DFT results

| Crystal | Space group | Case | Theory | Result |
|---|---|---|---|---|
| SrTa2O6 | P4/mmm | temperature: 1600 | PET-MAD | average coefficient of linear thermal expansion between 300 K and 1600 K from MD simulations using a universal machine-learning potential 5.7 10⁻⁶/K; α_max − α_min among the a, b and c axes (300 K to 1600 K, uMLIP-MD) 5.5 10⁻⁶/K |
| Co3Hf2Si | P6_3/mmc | temperature: 1600 | PET-MAD, by classical dynamics | average coefficient of linear thermal expansion between 300 K and 1600 K from MD simulations using a universal machine-learning potential 10.0 10⁻⁶/K |
| BC3U4 | C2/m | temperature: 1600 | PET-OMat, by classical dynamics | average coefficient of linear thermal expansion between 300 K and 1600 K from MD simulations using a universal machine-learning potential 7.7 10⁻⁶/K |
| ScPt2Al | P63/mmc | temperature: 1600 | PET-MAD, by classical dynamics | average coefficient of linear thermal expansion between 300 K and 1600 K from MD simulations using a universal machine-learning potential 14.0 10⁻⁶/K |